Calculated properties

According to HSE06 hybrid DFT, Cu substituting for Al in Ca4Al6O13 [I-43m] (1 in 12) has a calculated largest spacing between adjacent energy levels near the Fermi level of 3.187 eV and a calculated energy separation between the highest filled and lowest empty states of 3.187 eV. At the HSE06 hybrid DFT level, the (11-20) surface of LaLuO3 [P63/mmc] (7.6 Å film) shows an E<sub>vac</sub> − E<sub>VBM</sub> of 5.28 eV. At the r2SCAN meta-GGA level, a neutral selenium-on-germanium antisite defect in ordered Sn<sub>0.5</sub>Ge<sub>0.5</sub>SSe [P3m1] (supercell of 24 atoms) shows a calculated largest spacing between adjacent energy levels near the Fermi level of 0.507 eV and a calculated energy separation between the highest filled and lowest empty states of 0.507 eV. According to HSE06 hybrid DFT, a (0 1 0)-oriented surface of Cd<sub>2</sub>HgSe<sub>2</sub>Te [Cm] (film thickness 11.0 Å) has an electron affinity χ of 4.23 eV.